{"formula": "orthorhombic Bi₂MnO₈Sb", "sg": "Cmmm, No. 65", "xc": "r2SCAN+U", "mean atomic volume [Å³/atom]": 13}